{"formula": "polar Pca2₁ phase of Hf₀.₅Zr₀.₅O₂ with 12.5 cat.% Fe and compensating vacancies on 3.12% of O sites", "case": "zero stress, single Hf₁₄Zr₁₄Fe₄O₆₂ SQS cell, homogeneous polarization switching with polar and spacer layers interchanged", "xc": "HSE06 on r²SCAN+rVV10 geometries", "remark": "not checked against measurements; an electronic state is unsure", "switching barrier [meV per formula unit]": 72.1}
{"formula": "wurtzite Ga₀.₇₅Sc₀.₂₅N alloyed with Y at 8.33% of the cation sites", "case": "no applied stress, one quasirandom Ga₃₂Sc₁₂Y₄N₄₈ supercell, lowest-energy route found for polarity inversion of 48 f.u., path unconstrained", "xc": "r2SCAN meta-GGA", "remark": "not checked against measurements", "switching barrier [meV per formula unit]": 73.8}
{"formula": "wurtzite Al0.75Sc0.25N with La on 8.33% of the cation sites", "case": "(0001) film at -3% biaxial strain, one quasi-random Al32Sc12La4N48 cell, lowest unconstrained path found for polarization reversal in 48 formula units", "xc": "HSE06 on r²SCAN+rVV10 geometries", "remark": "not checked against measurements", "switching barrier [meV per formula unit]": 53.4}
{"formula": "polar orthorhombic (Pca21) Hf0.5Zr0.5O2 with Fe on 6.25% of the cation sites and compensating vacancies on 1.56% of the O sites", "case": "stress-free, one quasi-random Hf15Zr15Fe2O63 cell, uniform polarization reversal with oxygen crossing the cation planes, through Pbcm", "xc": "r2SCAN meta-GGA", "remark": "not checked against measurements", "switching barrier [meV per formula unit]": 146.4, "energy of the reversed state relative to the start, with the dopants left in place [meV per formula unit]": 4.7, "spontaneous polarization (half the charge switched along c) [μC/cm²]": 70.2}
{"formula": "polar Pca2₁ phase of HfO₂ with 3.12 cat.% Mg and compensating vacancies on 1.56% of O sites", "case": "(001) layer under equibiaxial strain of 0%, one Hf₃₁MgO₆₃ special quasi-random cell, domain-wall-free switching through Pbcm with oxygen displaced across the cation layers", "xc": "DFT (PBEsol)", "remark": "not checked against measurements", "switching barrier [meV per formula unit]": 163.5, "energy of the reversed state relative to the start, with the dopants left in place [meV per formula unit]": -0.1, "spontaneous polarization (half the charge switched along c) [μC/cm²]": 66.5}
{"formula": "polar Pca2₁ phase of Hf₀.₅Zr₀.₅O₂ with 6.25 cat.% Ni and compensating vacancies on 3.12% of O sites", "case": "zero stress, one Hf₁₅Zr₁₅Ni₂O₆₂ SQS supercell, coherent switching, oxygen moving across the cation planes, Pbcm pathway", "xc": "DFT-LDA", "remark": "not checked against measurements", "switching barrier [meV per formula unit]": 163.0, "energy of the reversed state relative to the start, with the dopants left in place [meV per formula unit]": 25.7}
{"formula": "polar orthorhombic (Pca21) HfO₂ with La on 12.5% of the cation sites and Ta on 12.5% of the cation sites", "case": "fully relaxed, one Hf₂₄La₄Ta₄O₆₄ SQS, uniform switching through the tetragonal P4_2/nmc structure", "xc": "DFT (PBEsol)", "remark": "not checked against measurements; the polar phase is strongly distorted; the tetragonal structure is no minimum here, so the path may pass by others", "switching barrier [meV per formula unit]": 32.6, "energy of the reversed state relative to the start, with the dopants left in place [meV per formula unit]": -9.4, "spontaneous polarization (half the charge switched along c) [μC/cm²]": 41.0}
{"formula": "wurtzite-structure AlN containing 6.25 at.% zinc and 2.08 at.% molybdenum relative to total cations", "case": "no applied stress, one quasirandom Al₄₄Zn₃MoN₄₈ supercell, lowest-energy route found for polarity inversion of 48 f.u., path unconstrained", "xc": "HSE06 on r²SCAN+rVV10 geometries", "remark": "not checked against measurements", "switching barrier [meV per formula unit]": 77.9}
{"formula": "orthorhombic Pca2_1 HfO₂ with La and Ce on 6.25% and 3.12% of the cation sites and compensating V_O on 1.56% of the O sites", "case": "zero stress, one Hf₂₉La₂CeO₆₃ SQS supercell, coherent switching, oxygen moving across the cation planes, Pbcm pathway", "xc": "r2SCAN meta-GGA", "remark": "not checked against measurements", "switching barrier [meV per formula unit]": 158.4, "energy of the reversed state relative to the start, with the dopants left in place [meV per formula unit]": -1.3, "spontaneous polarization (half the charge switched along c) [μC/cm²]": 69.9}
{"formula": "polar Pca2₁ phase of ZrO₂ with 3.12 cat.% Sr and compensating vacancies on 1.56% of O sites", "case": "(001) layer under equibiaxial strain of +1%, one Zr₃₁SrO₆₃ special quasi-random cell, domain-wall-free switching through Pbcm with oxygen displaced across the cation layers", "xc": "DFT-LDA", "remark": "not checked against measurements", "switching barrier [meV per formula unit]": 129.7, "energy of the reversed state relative to the start, with the dopants left in place [meV per formula unit]": -0.1, "spontaneous polarization (half the charge switched along c) [μC/cm²]": 65.0}
{"formula": "wurtzite AlN with La on 16.7% of the cation sites", "case": "(0001) film at -1% biaxial strain, one quasi-random Al40La8N48 cell, uniform polarization reversal through the layered hexagonal structure", "xc": "DFT (PBEsol)", "remark": "not checked against measurements", "switching barrier [meV per formula unit]": 444.1, "energy of the reversed state relative to the start, with the dopants left in place [meV per formula unit]": 10.6, "spontaneous polarization (half the charge switched along c) [μC/cm²]": 125.8}
{"formula": "polar Pca2₁ phase of ZrO₂ with 6.25 cat.% Al and compensating vacancies on 1.56% of O sites", "case": "(111) film, equibiaxial strain -1%, one SQS realization (Zr₃₀Al₂O₆₃), lowest unconstrained path found for polarization switching in 32 f.u.", "xc": "HSE06 on r²SCAN+rVV10 geometries", "remark": "not checked against measurements; the polar phase is strongly distorted", "switching barrier [meV per formula unit]": 13.9}